Calculated properties

amorphous Hf92Al8 oxynitride with 27% N; r2SCAN meta-GGA (remark: a learned potential made the glass); low-frequency dielectric constant 22.2
amorphous Al41Si24La23Ca12 oxynitride with 17% N; r²SCAN+rVV10 (remark: a learned potential made the glass); density (d) 3.948 g/cm3; Young's modulus 105 GPa; average cation coordination number 4.99; mean nearest-neighbour bond distance 2.097 angstrom; formation energy per atom -2.98 eV atom⁻¹
amorphous SnO2–MgO (80 mol% SnO2, 20 mol% MgO); r2SCAN meta-GGA (remark: a learned potential made the glass); low-frequency dielectric constant 13.9
amorphous H26Si74 (2.096 g/cc); r²SCAN with HSE06's shift (remark: a learned potential made the glass; this method failed a lab check: refractive index); refractive index n at λ = 633 nm 3.601